With PBEsol on HSE06 geometries, we obtain for Si_{i} in Si-I (charge +1, spin 1/2, about C3v symmetry, nucleus: Si with 5 Si at 2.35 to 2.47 Å, 2.41 Å from the atom with the most spin, mean of 3 alike) (remark: this charge is never the stable one) a net spin on the atom (in its Voronoi cell) of 0.037 electrons.